Computed values

We ran r2SCAN on monoclinic PbP<sub>2</sub>O<sub>6</sub> (P2<sub>1</sub>/c, no. 14) and found that its energy offset between the first and second valence bands is 0.00 eV.